First-principles data

Zr3Sb (I-4) / PBEsol / transport spin polarization (negative if minority spins dominate): 0.0 %
Ba3SrIrPt3 (P63/mmc) / r2SCAN+rVV10 / transport spin polarization (negative if minority spins dominate): 0.0 % / root-mean-square band velocity at EF: 5.54 10⁵ m/s / smallest principal plasma frequency: 1.49 eV / ρλ: 44.5 10⁻¹⁶ Ω m² / minimum ρλ over the transport axes: 22.4 10⁻¹⁶ Ω m² / highest ρλ among the transport axes: 88.2 10⁻¹⁶ Ω m²
SnTaS2 (P63/mmc) / r²SCAN / transport spin polarization (negative if minority spins dominate): 0.0 % / smallest principal plasma frequency: 2.52 eV / max. eigenvalue of the ωp tensor: 5.03 eV / ρλ: 25.8 10⁻¹⁶ Ω m² / minimum ρλ over the transport axes: 19.6 10⁻¹⁶ Ω m² / highest ρλ among the transport axes: 70.9 10⁻¹⁶ Ω m²
Ca3La2Zn5Se4 (R-3m) / r²SCAN / transport spin polarization (negative if minority spins dominate): 0.0 % / smallest principal plasma frequency: 0.34 eV / max. eigenvalue of the ωp tensor: 2.29 eV / ρλ: 43.8 10⁻¹⁶ Ω m² / minimum ρλ over the transport axes: 29.8 10⁻¹⁶ Ω m² / highest ρλ among the transport axes: 796.7 10⁻¹⁶ Ω m²